Simulation summary

elementary step CH2* → CH* + H* on the Si-terminated (011) surface of IrSi (axes b < a < c) by r2SCAN+rVV10//rev-vdW-DF2 (remark: not checked against measurements) -> reaction energy with each species adsorbed separately 0.79 eV
gaseous Sn2C6H20O2 in the saturated vapor over solid Sn(Me)3(OH), chain structure, space group P21, an ordered model of a disordered crystal by PBE0-D4//rev-vdW-DF2 (remark: the same calculation in rev-vdW-DF2 missed its lab check on differences between like compounds; melting and decomposition are ignored; this method overstates metal-organics' vapor pressures, on average over tenfold) -> vapour-phase mole fraction at the temperature where the vapour pressure reaches 1 Torr 4.8e-07
tetragonal (P42/nmc) Hf0.5Zr0.5O2 with Zn on 6.25% of the cation sites and compensating vacancies on 3.12% of the O sites, stress-free, one quasi-random Hf15Zr15Zn2O62 cell by hybrid DFT (HSE06) (remark: not checked against measurements) -> calculated energy gap (counting any defect levels) 5.74 eV
initially clean Ru(0001) after adsorption of 1.3 H atoms per nm², simulation cell with a 0.76 nm² cross-section parallel to the surface by r2SCAN+rVV10 (remark: from a provisional projection) -> bond-averaged H–Ru ICOHP for added H with 3-fold Ru coordination in an fcc hollow -1.59 eV, mean ICOBI per H–Ru bond for H adsorbed in an fcc hollow and coordinated to 3 Ru 0.23